Calculated properties

PBEsol ΔSCF on r2SCAN geometries gives a Ti atom (bonded to 1 H at 1.97 Å, 1 C at 2.16 Å, 1 O at 2.29 Å and 3 Al at 2.64 to 3.20 Å; bonded to the added H; in the electrode's outer plane) at interstitial H (0.9 Å outside the electrode's outer plane) in a stack of a-HfO₂ between two Ti₃AlC(001) contacts (remark: atoms' shifts narrowly missed their lab check; one small model of the interface; the stack's own moments are left out) a Ti 2p3/2 BE (vs. EF, calibrated to one measured line) of 454.79 eV, a Ti 2p binding energy shift with respect to the average peak position within the electrode without the defect of 0.17 eV, a Ti 2p core-level shift in the initial-state approximation, relative to the average for atoms inside the electrode in the absence of the defect of 0.29 eV and a screening contribution to the Ti 2p binding-energy shift, referenced to the average inside the electrode of the defect-free stack of -0.12 eV.
DD-PBE0 on HSE06 geometries gives a substitutional Te impurity at the O site (Te_O) in zincite (zinc monoxide) (charge +1, spin 1/2, about C1 symmetry, nucleus: O with 4 Zn at 1.94 to 2.00 Å, 3.21 Å from the atom with the most spin) a ¹⁷O A_iso of -18.2 MHz, a ¹⁷O dipolar hyperfine coupling T (A∥ = a_iso + 2T) of -9.92 MHz, an e²qQ/h for ¹⁷O of -1.63 MHz and a Voronoi spin population of the atom of 0.060 electrons.
r2SCAN+rVV10 predicts that a single Ni adatom at a triangular-microfacet step edge (B step) on the (0001) face of Os (remark: this method missed its lab check on metal adatoms) has an adsorption energy at the step foot, relative to the free atom (negative = bound) of -4.802 eV.
harmonic transition-state theory on r2SCAN+rVV10//rev-vdW-DF2 predicts that the reaction Ru(CH2CHCH2)2(cod)* → Ru(cyclo[CCH2CH2CHCHCH2CH2CH])(CH2CHCH2)2* + H* on Ru(0001) precovered with 7.5 CO per nm² (1.59 nm² cell, cod: 1,5-cyclooctadiene) (remark: the same calculation in rev-vdW-DF2 missed its lab check on clean surfaces' barriers; the barrier may be too high, as the path starts above the reactants' lowest state; any barrier to entering the layer is left out; may be too fast, as any rise to the separated fragments isn't counted) has a log10 of the reactive sticking probability at 300 °C, assuming no blocking by the layer of -0.1.
RPBE//r2SCAN+rVV10 gives the etch step (*N)2(*NH)SiH + H2O(g) → (*N)2SiH(OH)···*NH2 (H2O adding across the Si-N back bond (to *NH)) on (0001) face of β-Si₃N₄ carrying 6.0 Si–H and 6.0 NH per nm² (1.50 nm² cell) (remark: r2SCAN+rVV10 missed its lab check on barriers) an activation energy Ea with respect to the adsorbed reactant state of 1.64 eV, a TS energy relative to isolated reactants of 1.68 eV, a reverse barrier of 0.66 eV and an overall activation barrier ΔE‡ (largest uphill difference between any state and a subsequent one) of 1.68 eV.
HSE06 on r2SCAN geometries predicts that an O atom (neighbours Zn at 1.96 Å (which has 4 O), In at 2.11 Å (5 O), In at 2.23 Å (6 O), In at 2.46 Å (5 O); 2.14 Å from the defect) at an O vacancy (charge +2; the missing O was bonded to 2 In and 1 Ga; nearest metals In at 1.7 Å, Ga at 2.1 Å, In at 2.5 Å, Ga at 2.8 Å and Zn at 3.0 Å) in amorphous phase of In-Ga-Zn-O with 2:3:1 cation stoichiometry (remark: such values missed their lab check; a learned potential made the glass; includes a lasting rearrangement of the glass; the sign means little, as η is near 1) has a ¹⁷O quadrupolar coupling constant C_Q of -1.59 MHz and an asymmetry parameter of the nuclear quadrupole interaction of 0.73.
r²SCAN predicts that a Ge monovacancy near the interface between GeO₂ and Ge(001) (7.9 Å into the Ge from interface 1, at a site bonded to 4 Ge) (remark: one site in one model; one charge is only metastable; a nearby site is lower; a lower state of another sort isn't counted; not converged with the cell's size; the same calculation in HSE06 missed its lab check) has a (-3/-4) charge transition level above the Ge VBM of 0.75 eV.
r²SCAN predicts that a substitutional Sr impurity at the Hf site next to a substitutional Si impurity at the Hf site (Sr_Hf–Si_Hf) in ordered Hf₀.₅Zr₀.₅O₂ (Pc, #7) (an ordered alloy, in its lowest form at each charge) (remark: not checked against measurements) has a P_min (q = -2, EF at VBM), lowest principal value of the elastic dipole tensor Pij (P > 0 for expansion) of -0.1 eV, an intermediate principal value of the elastic dipole tensor (positive = expansive) for charge state -2, Fermi level at the VBM of 18.9 eV and an elastic dipole tensor, max. principal value (q = -2, EF at VBM, > 0 for expansion) of 26.1 eV.